| crystal | symmetry | case | functional | density of states within about 0.2 eV of the Fermi level [states/eV per atom] |
|---|---|---|---|---|
| tetragonal Y2PdGe2 (100) surface | P4/mbm | 13.5 Å thick film | HSE06 | 0.453 |
| orthorhombic NbPtGe (010) surface | Pnma | 5.9 Å thick film | r²SCAN+SOC | 0.706 |
| monoclinic TaSn2Se6 | C2/m | - | r2SCAN | 0.195 |
| orthorhombic Hf2Zn2Ga (100) surface | Cmmm | 10.5 Å thick film | HSE06 | 0.501 |